[harmonic transition-state theory on optB88-vdW//rev-vdW-DF2] the reaction Si2H6* → 2 SiH3* on Mo(110) precovered with 8.0 O per nm², 1.12 nm² cell (remark: the same calculation in rev-vdW-DF2 missed its lab check on clean surfaces' barriers; the layer rearranges into a higher form than its reference, and a lower one may exist; an adsorbate has partly split; an adsorbed state may be short-lived; it may split as it lands): log10 of the forward rate constant in s⁻¹ (200 °C) = 8.1, log10 of the forward rate constant in s⁻¹ (300 °C) = 9.0, log10 of the forward rate constant in s⁻¹ (400 °C) = 9.6